First-principles data

compound  space group  case  theory  remark  result
RbSbS2  P-1  substitutional Pb on the Sb site (site 2 of 2), 25% Pb  optB88-vdW  -  theoretical max. energy gap near EF 1.572 eV; theoretical energy gap between occupied and unoccupied states 0.000 eV
Sc2CF2  P-3m1  substitutional Si on the C site, 8.33% Si  HSE06+D3  -  theoretical max. energy gap near EF 1.342 eV; theoretical energy gap between occupied and unoccupied states 1.342 eV
Hf2S3Se  P3m1  substitutional As on the S site (site 1 of 6), 4.17% As  r²SCAN+D3(BJ)  doubtful: the moment doesn't fit the electron count, so bands are partly filled on this k-mesh  theoretical max. energy gap near EF 0.644 eV; theoretical energy gap between occupied and unoccupied states 0.000 eV
Ag2CdSiSe2Te2  C2  substitutional Ga on the Si site, 1 in 4  r2SCAN meta-GGA  -  theoretical max. energy gap near EF 0.764 eV; theoretical energy gap between occupied and unoccupied states 0.000 eV
Rb4CuSi2O7  P-1  substitutional S on the O site (site 3 of 4), 1 in 14  r2SCAN meta-GGA  -  theoretical max. energy gap near EF 1.523 eV; theoretical energy gap between occupied and unoccupied states 1.523 eV
Ga4GeSb2Te  I-42m  -  r²SCANh  -  theoretical max. energy gap near EF 1.038 eV; theoretical energy gap between occupied and unoccupied states 1.038 eV
Li4SeO5  C2/c  -  r2SCAN meta-GGA  -  theoretical max. energy gap near EF 3.419 eV; theoretical energy gap between occupied and unoccupied states 3.419 eV
orthorhombic SiS2  Ibam  Ga substituting for Si, 1 in 12  HSE06+D3(BJ)  -  theoretical max. energy gap near EF 3.701 eV; theoretical energy gap between occupied and unoccupied states 0.000 eV
rock-salt SrPo  -  substitutional Se on the Po site, 1 in 16  M06-2X  -  theoretical max. energy gap near EF 4.541 eV; theoretical energy gap between occupied and unoccupied states 4.541 eV
CsRbLi2Se2  P4mm  -  GGA-PBEsol  -  theoretical max. energy gap near EF 2.353 eV; theoretical energy gap between occupied and unoccupied states 2.353 eV
Cd4Zn4S7Te  Pm  substitutional Li on the Zn site (site 1 of 4), 1 in 8  HSE06 hybrid DFT  doubtful  theoretical max. energy gap near EF 1.683 eV
KCrS2O8  P-3  substitutional vanadium on the S site, 1 in 6  HISS  -  theoretical max. energy gap near EF 4.067 eV; theoretical energy gap between occupied and unoccupied states 1.528 eV; cell spin magnetic moment 8 Bohr magnetons; maximum local spin moment 2.451 Bohr magnetons